DFT results

transition-state theory on HSE06-D3(BJ)//r2SCAN+rVV10 gives the reaction O-H* + MoO2(acac)2 → O-MoO(OH)(acac)2* (MoO2(acac)2 = bis(acetylacetonato)dioxomolybdenum) on Cu2O(100) with 5.6 bridging OH per nm² (a model of copper's native oxide) (1.43 nm² cell, gas at 10 Pa) (remark: r2SCAN+rVV10 missed its lab check on sticking probabilities; a higher saddle may lie on the way; an unconfirmed saddle; crowded by its periodic images; from a constrained structure, not a true saddle; its electronic state is in doubt; with estimated vibrations) a log10 of the rate constant from the adsorbed state in s⁻¹ at 250 °C of 1.8. transition-state theory on optB88-vdW//r2SCAN+rVV10 predicts that the reaction MoCl5 → MoCl4* + Cl* at a full inhibitor layer of trimethoxy(propyl)silane (bound by Si(nPr)(OMe)3 + H* → SiC5H13O2* + CH4O; 2.5 per nm²) on a-HfO₂ slab with 6.7 surface OH per nm² (1.19 nm² surface unit cell, gas-phase pressure of 10 Pa) (remark: not checked against measurements; a product has no bond to the surface, and might desorb; a surface atom is drawn up, over an unknown barrier; from a constrained structure, not a true saddle; one patch of a glass that a learned potential made; with estimated vibrations) has a log k_b (base 10, backward reaction, s⁻¹) at 400 °C of -11.1. HSE06-D3(BJ)//r2SCAN+rVV10 gives the reaction Ru(EtCp)* + H2 → RuH(EtCp)* + H* (with that H on an atom that held the fragment) on amorphous Ta₂O₅ (4.7 OH per nm²) after chemisorption of (ethylcyclopentadienyl)(pyrrolyl)ruthenium as O-Ru(EtCp)* at O-H* sites with release of pyrrole (1.27 nm² periodic slab model) (remark: not checked against measurements; one patch of a glass that a learned potential made; the slab has a lower form) an activation barrier from the adsorbed state of 1.27 eV, an apparent barrier (transition state vs. separated reactants) of 0.90 eV and a ΔE, separated reactants → adsorbed products of 0.48 eV. transition-state theory on r2SCAN+rVV10 gives the reaction O-H* + HfCl4 → O-HfCl3* + HCl at a full inhibitor layer of (tert-butyl)(dimethylamino)dimethylsilane (bound by SiMe2(tBu)(NMe2) + H* → SiC6H15* + C2H7N; 2.1 per nm²), less one molecule per cell, on a-SiO₂ slab with 4.1 surface OH per nm² (1.45 nm² surface unit cell, gas-phase pressure of 10 Pa) (remark: not checked against measurements; one patch of a glass that a learned potential made; the slab has a lower form; with estimated vibrations) a log10 of the site-normalized net reaction rate in s⁻¹ at 150 °C, with competing channels neglected of 4.2, a log10 of the site-normalized net reaction rate in s⁻¹ at 250 °C, with competing channels neglected of 4.1 and a log10 of the site-normalized net reaction rate in s⁻¹ at 350 °C, with competing channels neglected of 3.8. transition-state theory on rev-vdW-DF2//r2SCAN+rVV10 predicts that the reaction C2H5S* → C2H5* + S* at a full inhibitor layer of diethyl sulfide (bound by Et2S → C2H5S* + C2H5*; 2.7 per nm²) on clean W(110) (1.48 nm² periodic slab model) (remark: r2SCAN+rVV10 missed its lab check on layers' densities and losses; the loss may only thin the layer; the product can fall back, so it assumes a further step that takes 1 s; the products may lie far above their lowest places; with estimated vibrations) has a log10 of the site-normalized net reaction rate in s⁻¹ at 150 °C, with competing channels neglected of 10.1, a log10 of the site-normalized net reaction rate in s⁻¹ at 250 °C, with competing channels neglected of 8.2, a log10 of the site-normalized net reaction rate in s⁻¹ at 350 °C, with competing channels neglected of 6.9 and a log10 of the site-normalized net reaction rate in s⁻¹ at 450 °C, with competing channels neglected of 5.9. transition-state theory on rev-vdW-DF2//r2SCAN+rVV10 predicts that the reaction [C4H9O3P]H* + Ru(EtCp)2 → [C4H9O3P]Ru(EtCp)* + EtCpH (Ru(EtCp)2 = bis(ethylcyclopentadienyl)ruthenium) at a full inhibitor layer of butylphosphonic acid (bound by BuPO3H2 → PC4H10O3* + ½ H2; 5.4 per nm²), less one molecule per cell, on clean Co(0001) (1.47 nm² surface unit cell, gas-phase pressure of 10 Pa) (remark: not checked against measurements; from a constrained structure, not a true saddle; with estimated vibrations) has a log10 of the rate constant from the adsorbed state in s⁻¹ at 250 °C of -27.6. transition-state theory on rev-vdW-DF2//r2SCAN+rVV10 gives the reaction Si-H* + HfCp(NMe2)3 → Si-Hf(C5H5)(NMe2)2* + HNMe2 (HfCp(NMe2)3 = (cyclopentadienyl)tris(dimethylamido)hafnium) on Si(110) slab with one H adsorbed on each Si atom of the top layer (1.25 nm² surface unit cell, gas-phase pressure of 10 Pa) (remark: this method missed its lab check on sticking probabilities; a higher saddle may lie on the way) a log10 of the site-normalized net reaction rate in s⁻¹ at 150 °C, with competing channels neglected of -4.4, a log10 of the site-normalized net reaction rate in s⁻¹ at 250 °C, with competing channels neglected of -4.1, a log10 of the site-normalized net reaction rate in s⁻¹ at 350 °C, with competing channels neglected of -3.9 and a log10 of the site-normalized net reaction rate in s⁻¹ at 450 °C, with competing channels neglected of -3.7. transition-state theory on r2SCAN+rVV10 predicts that the reaction O-H* + Hf(OiPr)4 → O-Hf(OiPr)3* + iPrOH (Hf(OiPr)4 = tetraisopropoxohafnium) on O-covered TiN(111) (1 ML O in the sites the next N layer would occupy), 1/3 of the O carrying H (1.62 nm² surface unit cell, gas-phase pressure of 10 Pa) (remark: this method missed its lab check on sticking probabilities; a lower path may exist) has a log10 of the site-normalized net reaction rate in s⁻¹ at 150 °C, with competing channels neglected of 1.4, a log10 of the site-normalized net reaction rate in s⁻¹ at 250 °C, with competing channels neglected of 4.0, a log10 of the site-normalized net reaction rate in s⁻¹ at 350 °C, with competing channels neglected of 4.0 and a log10 of the site-normalized net reaction rate in s⁻¹ at 450 °C, with competing channels neglected of 4.0. transition-state theory on r2SCAN+rVV10 gives the reaction CH3O3S* → CH3O2S* + O* at a full inhibitor layer of methanesulfonic acid (bound by MeSO3H → CH3SO3* + ½ H2; 5.9 per nm²) on clean Mo(110) (1.54 nm² periodic slab model) (remark: this method missed its lab check on layers' densities and losses; faster ways of decomposing weren't searched; the product can fall back, so it assumes a further step that takes 1 s; the products may lie far above their lowest places; with estimated vibrations) a log10 of the site-normalized net reaction rate in s⁻¹ at 150 °C, with competing channels neglected of -5.5, a log10 of the site-normalized net reaction rate in s⁻¹ at 250 °C, with competing channels neglected of -4.4, a log10 of the site-normalized net reaction rate in s⁻¹ at 350 °C, with competing channels neglected of -3.7 and a log10 of the site-normalized net reaction rate in s⁻¹ at 450 °C, with competing channels neglected of -3.2. rev-vdW-DF2//r2SCAN+rVV10 gives the reaction C2H2N3* + H2O → triazole + OH* at a full inhibitor layer of 1,2,4-triazole (bound by triazole + NH2* → C2H2N3* + NH3; 3.4 per nm²) on a-Si₃N₄ slab terminated by NH₂ (4.3 nm⁻²) and NH (4.3 nm⁻²) (1.16 nm² periodic slab model) (remark: r2SCAN+rVV10 missed its lab check on layers' densities and losses; its edge-sharing tetrahedra may be unusually reactive; one patch of a glass that a learned potential made; the slab has a lower form) a ΔE, separated reactants → adsorbed products of -1.24 eV, a reaction energy from the separated reactants to the separated products of -0.27 eV and an energy required to desorb the gaseous product of 0.97 eV. transition-state theory on r2SCAN+rVV10 predicts that the reaction TiBr4 → TiBr4* (between the inhibitors) at a full inhibitor layer of butanethiol (bound by BuSH → C4H9S* + ½ H2; 5.7 per nm²), less one molecule per cell, on bare Ru(0001) (1.57 nm² cell, gas at 10 Pa) (remark: not checked against measurements; from a constrained structure, not a true saddle; the adsorbed precursor is ionized, so this holds only at about one per cell; the inhibitors move aside, over an unknown barrier; the top may be a constrained point on the way into the layer; with estimated vibrations) has a log10 of the attempt frequency for reaction from the adsorbed state in s⁻¹ at 400 °C of 12.2 and a log10 of the rate constant from the adsorbed state in s⁻¹ at 400 °C of 3.0. transition-state theory on optB88-vdW//r2SCAN+rVV10 gives tris(tert-butoxy)(hydroxy)silane adsorbed on a full inhibitor layer of butanethiol (bound by BuSH → C4H9S* + ½ H2; 6.1 per nm²), less one molecule per cell, on clean Cu(111) (1.48 nm² periodic slab model) (remark: not checked against measurements; with estimated vibrations) a log10(k_des/s⁻¹) for molecular desorption at 150 °C of 10.3 and a log10(k_des/s⁻¹) for molecular desorption at 250 °C of 12.1.